Simulation summary

## Hf₂S₂SeTe (space group P3m1, No. 156), I on the Te site (I_Te), 1 out of 4
rev-vdW-DF2 results
remark: doubtful: it includes the strain energy of another functional's geometry
energy of substitution: -0.19 eV

## SrSi₂ (space group P4₁32, No. 213), Al on the Si site (Al_Si), 1 out of 16
r²SCAN+SOC results
remark: doubtful: it includes the strain energy of another functional's geometry
energy of substitution: 0.07 eV

## LiPt₆Pd (space group P4/mmm, No. 123), Ga on the Li site (Ga_Li), 1 out of 4
PET-OMAD-S (machine-learned potential) results
energy of substitution: -0.24 eV

## bcc Fe, substitutional Mo atom (Mo_Fe), 1 out of 32
r²SCAN results
remark: doubtful: it includes the strain energy of another functional's geometry
energy of substitution: 0.15 eV

## ordered Mg₀.₅Zn₀.₅O (space group R-3m, No. 166), P on the O site (P_O) (next to 3 Mg and 3 Zn), 1 out of 16
SevenNet-l3i5+D3(BJ) (machine-learned potential) results
energy of substitution: 5.65 eV

## chalcopyrite AgInSe₂, Zn on the Ag site (Zn_Ag), 1 out of 8
SevenNet-l3i5 (machine-learned potential) results
energy of substitution: -0.71 eV

## delafossite PdCoO₂, Fe on the Co site (Fe_Co), 1 out of 7
LDA results
remark: doubtful: it includes the strain energy of another functional's geometry
energy of substitution: -0.14 eV

## Ta₅AuS (space group F-43m, No. 216), Te on the S site (Te_S), 1 out of 4
MACE-MPA-0 (machine-learned potential) results
energy of substitution: 3.16 eV

## WMo3S6Se2 (space group Cm), Bi substituting for Mo (site 3 of 3), 1 in 6
PBE+D3(BJ) results
energy of substitution: 6.12 eV

## rock-salt ZrC (space group Fm-3m), P substituting for C, 1 in 16
PBEsol results
energy of substitution: -0.03 eV

## Ta₃TiC₄ (space group Pm-3m, No. 221), Mn on the Ti site (Mn_Ti), 1 out of 4
PBE results
energy of substitution: 3.08 eV

## In2PAs (space group Pmn21), Sb substituting for As, 1 in 8
r²SCAN results
energy of substitution: 0.53 eV

## Lu₃GaO₆ (space group R-3, No. 148), Cd on the Ga site (Cd_Ga) (site 2 of 2), 1 out of 4
PBEsol results
energy of substitution: 4.27 eV

## In₄Al₂PSb₅ (space group P3m1, No. 156), Te on the Sb site (Te_Sb) (site 1 of 5), 1 out of 15
MACE-MPA-0+D3(BJ) (machine-learned potential) results
energy of substitution: -0.33 eV

## NbMoSe4 (space group P-6m2), W substituting for Mo, 1 in 4
r²SCAN results
remark: doubtful: it includes the strain energy of another functional's geometry
energy of substitution: 0.41 eV

## SrAl₄ (space group I4/mmm, No. 139), Ba on the Sr site (Ba_Sr), 1 out of 5
r²SCAN results
energy of substitution: -0.06 eV

## Mo4SSe7 (space group Pm), Sb substituting for Se (site 5 of 7), 1 in 14
r²SCAN+rVV10 results
remark: doubtful: it includes the strain energy of another functional's geometry
energy of substitution: 2.09 eV

## pyrochlore La₂Zr₂O₇, N on the O site (N_O) (next to 4 La), 1 out of 28
revPBE results
remark: doubtful: it includes the strain energy of another functional's geometry
energy of substitution: 5.75 eV

## NbMoAs₂ (space group P-3m1, No. 164), Sn on the As site (Sn_As) (site 2 of 2), 1 out of 16
LAK results
remark: doubtful: it includes the strain energy of another functional's geometry
energy of substitution: 1.63 eV

## ordered In₀.₇₅Al₀.₂₅P (space group P-42m, No. 111), Pb on the Al site (Pb_Al), -2.4% biaxial strain in the (001) plane, 1/4 doping
MACE-MPA-0 (machine-learned potential) results
energy of substitution: 2.31 eV

## TaW₂MoN₄ (space group P-3m1, No. 164), Nb on the Ta site (Nb_Ta), 1 out of 4
PET-MAD-S 1.6 (machine-learned potential) results
energy of substitution: -0.40 eV

## Hf₃Se₄Te₂ (space group P-3m1, No. 164), Br on the Te site (Br_Te), 1 out of 8
LDA results
remark: doubtful: it includes the strain energy of another functional's geometry
energy of substitution: -1.25 eV

## ordered Pt₂Ge₀.₅Si₀.₅ (space group C2/m, No. 12), Sb on the Si site (Sb_Si), 1 out of 4
PW91 results
remark: doubtful: it includes the strain energy of another functional's geometry
energy of substitution: 1.97 eV

## Ga2PAs (space group C2), C substituting for P (site 3 of 3), 1 in 9
LDA results
remark: doubtful: it includes the strain energy of another functional's geometry
energy of substitution: 2.68 eV

## chalcopyrite ZnGeAs₂, P on the As site (P_As), 1 out of 16
PBE results
remark: doubtful
energy of substitution: -0.09 eV

## Pt₅NiGe₃Si (space group Amm2, No. 38), As on the Ge site (As_Ge) (7-fold site), 1 out of 9
PBE results
remark: doubtful: it includes the strain energy of another functional's geometry
energy of substitution: 0.53 eV

## SiC (space group P3m1), B substituting for C (site 4 of 5), 1 in 20
PBE results
remark: doubtful: it includes the strain energy of another functional's geometry
energy of substitution: 2.07 eV

## ordered InAs₀.₂₅P₀.₇₅ (space group P-43m, No. 215), Ge on the P site (Ge_P), 1 out of 12
PET-OMAD-S (machine-learned potential) results
energy of substitution: 1.17 eV

## VSiC2 (space group P3m1), Ga substituting for Si, 1 in 9
SevenNet-l3i5 (machine-learned potential) results
energy of substitution: 1.20 eV

## YIr₂Si₂ (space group I4/mmm, No. 139), Sn on the Si site (Sn_Si), 1 out of 10
LDA results
energy of substitution: 1.99 eV

## MnB₂ (space group P6/mmm, No. 191), Mo on the Mn site (Mo_Mn), 1 out of 8
PBEsol results
remark: doubtful
energy of substitution: 0.53 eV

## GeSi₂C₂Sn (space group P3m1, No. 156), N on the C site (N_C) (next to 4 Si), 1 out of 8
LDA results
remark: doubtful: it includes the strain energy of another functional's geometry
energy of substitution: -1.89 eV